DFT results

Mg2Mo3O8 (#186), substitutional tantalum on the molybdenum site (TaMo), 1 of 6 replaced by r2SCAN (remark: doubtful: a label or description may not fit the structure that was computed) → density of states within about 0.4 eV of the Fermi energy 0.136 states/eV per atom
MgScNi (#189), (10-10) slab, slab thickness = 6.1 Å by LDA → density of states within about 0.2 eV of the Fermi energy 0.918 states/eV per atom
W3Cr (#225), substitutional nickel on the chromium site (NiCr), 1 of 8 replaced by LDA → density of states within about 0.4 eV of the Fermi energy 0.657 states/eV per atom
MgZr3N (#47), substitutional oxygen on the nitrogen site (ON), 1 of 6 replaced by r2SCAN → a-axis lattice constant 3.333 Å, b lattice parameter 4.424 Å, lattice constant c 6.472 Å, average distance from the dopant site to its 6 nearest neighbors 2.257 Å, relative change in mean atomic volume -0.220 %
SrCu2As2, (100) film, about 11 Å thick (on the ordered crystal's own axes) by HISS → calculated electronic band gap 0.00 eV
Ca2CdSb2 (#62) by PBEsol → E_f -0.81 eV per atom
CaCu2In (#51), neutral indium vacancy (VIn), 32-atom cell, chemical potentials of the pure elements by r²SCAN+D4 → E_f 1.72 eV
Ba3AlO (#221) by r2SCAN → E_f -1.20 eV per atom
BaMnP2S8 (#147), (10-10) slab, slab thickness = 10.0 Å by HSEsol → calculated electronic band gap 1.37 eV
Nb6MoCr (#139), (100) slab, slab thickness = 9.0 Å by PBEsol → workfunction 4.52 eV
Sn3PtS4Se4 (#156), substitutional aluminum on the tin site (AlSn) (site 1 of 3), 1 of 9 replaced by SG4 (remark: doubtful: it includes the strain energy of another functional's geometry) → substitution energy -0.57 eV
Hf2Ti2Al3 (#65), neutral aluminum vacancy (VAl), 28-atom simulation cell by r²SCAN+SOC → density of states within about 0.4 eV of the Fermi energy 0.621 states/eV per atom
CuBiO3, film with its surfaces parallel to the (001) planes, ≈13-Å-thick layer, indices in the ordered crystal's lattice basis by HSE06 → calculated direct band gap 1.938 eV
Ir3Sn4, film with its surfaces parallel to the (10-11) planes, with a thickness of about 7 Å by HSE06 → workfunction 4.35 eV
Hf2Zr2CoRuSi4 (Cm) by HSE06 (remark: doubtful: it includes the strain energy of another functional's geometry) → E_f -0.93 eV per atom
HfNbSnS6 (#149), atomically thin sheet, 1-layer by rev-vdW-DF2 → E_f -0.99 eV per atom
Ti2RuNi2Al5 (#123), (101) slab, slab thickness = 5.7 Å by PBEsol → workfunction 3.93 eV
Li3TaO4 (#12), (010) slab, slab thickness = 7.6 Å by HISS+SOC → electron affinity (EA) 4.30 eV
MgV4AlC2 (#187), neutral aluminum vacancy (Vac_Al), 32-atom simulation cell by r2SCAN → average outward breathing displacement of the defect's nearest neighbours -0.012 Å, max. displacement of host atoms 0.072 Å
HfCrRuAl (F-43m) by HSE06 → magnetization M 0.75 Bohr magnetons per atom
FePt2Mn (Cmmm) by PBEsol → atomic volume 13.6 A^3/atom
TiHg, film with its surfaces parallel to the (101) planes, ~14 Å thick, outermost Hg replaced by Pd by PBEsol (remark: doubtful) → calculated electronic band gap 0.00 eV
Ti6CN (P-31c), neutral Ti vacancy, 48-atom cell, from the pure elements by HSE06 (remark: doubtful: it includes the strain energy of another functional's geometry) → E_f 4.11 eV
MgFeF4 (#15), (001) slab, slab thickness = 7.1 Å by PBEsol → magnetization M 0.67 Bohr magnetons per atom
VMo (Pmmn), Ta substituting for V (next to 8 Mo and 6 V), 6.25% Ta by r²SCAN+D3(BJ)-ATM+SOC → density of states within about 0.4 eV of the Fermi energy 0.820 states/eV per atom
NbIr3 (#194) by MACE-MPA-0 (machine-learned potential) → GH 170.6 GPa, Young's modulus E in the Hill approximation 441.6 GPa, C11 638.1 GPa, C12 249.8 GPa, C13 209.6 GPa, C33 610.7 GPa
KMoPO5Cl (#129) by PBEsol → atomic volume 16.9 A^3/atom
Zr2InN (#63), (001) slab, slab thickness = 6.9 Å by PBEsol → surface energy 1.42 J/m²
ordered PbS0.6Te0.4 (#166), (010) slab, slab thickness = 6.5 Å by HISS → calculated direct band gap 0.297 eV
Fe2CoPtNi2 (#99), (110) slab, slab thickness = 7.3 Å by r2SCAN → magnetization M 1.62 Bohr magnetons per atom
TiNbRuAl5 (P4/mmm) by TPSS → density of states within about 0.4 eV of the Fermi energy 0.650 states/eV per atom
W3Ag (Pm-3m), neutral W vacancy, 32-atom cell, W-rich by r2SCAN → E_f 2.30 eV